First-principles data

formula	space group	method	energy of formation [eV/atom]	measured
orthorhombic Li2PbCdF8	Cmmm	r²SCAN	-2.5	-
tetragonal Y2MoO6	P42/mnm	r²SCAN	-3.1	-
CaLa2YIr	P4/mmm	r²SCAN	-0.4	-
trigonal Li2Pb2WO6	P-3	r2SCAN+rVV10	-1.9	-
Ba3RhIn	C2/m	r²SCAN	-0.3	-
Y3Cu2In	P4/mmm	r²SCAN	-0.3	-
Pd4Pt3Au2	C2/m	r²SCAN	0.0	-
LiLa2PdO6	P21/c	r²SCAN	-2.4	-
Cu2Br3F	C2/m	r2SCAN+U+rVV10	-0.7	-
Pt2AgSn	Fm-3m	r²SCAN	-0.2	-
monoclinic RbAgInF6	C2	r²SCAN	-2.3	-
hexagonal Ti6CoBi2	P-62m	r²SCAN	-0.2	-
rhombohedral Mn2O3	R-3	r2SCAN+U	-2.0	Mn2O3 (Mn2O3 type, Ia-3): formation enthalpy = -232.1 kcal/mol (298 K)
La5RhS4	I4/mmm	r2SCAN+rVV10	-2.1	-
orthorhombic ordered Sr0.5Ca0.5Sn	Pmc21	r²SCAN	-0.7	-
rhombohedral Na2BaCaCl6	R3	r2SCAN+rVV10	-2.6	-
trigonal CsAu3Te2	P-3m1	r2SCAN+rVV10	-0.4	-
rhombohedral LaNi2Al	R-3m	r²SCAN	-0.5	-
hexagonal KAmO2(CO3)	P63/mmc	r²SCAN	-2.2	-
cubic Mo4Fe2C	Fd-3m	r²SCAN	0.0	-
Sn4As3S	Amm2	r²SCAN	-0.1	-
monoclinic Ba3Au4P2	C2/m	r2SCAN+rVV10	-0.9	-
monoclinic K2HfSnTe4	P2/m	r2SCAN+rVV10	-1.0	-
rhombohedral KPaTe2	R-3m	r2SCAN+rVV10	-1.1	-
triclinic Ag2PHSe4	P1	r²SCAN	-0.1	-
TaPt2Cu	I4/mmm	r²SCAN	-0.6	-
FeRh4Ir4	I4/mmm	r²SCAN	-0.1	-
V2Ni9Rh	P4/mmm	r²SCAN	-0.1	-
rhombohedral Ca3TaO6	R-3	r²SCAN	-3.1	-
monoclinic ordered Rb0.75K0.25I	P2/c	r2SCAN+rVV10	-1.7	-
tetragonal TiTa2Fe3	P4/mmm	r²SCAN	-0.1	-
orthorhombic MgZrGaAl	Pmmm	r²SCAN	-0.4	-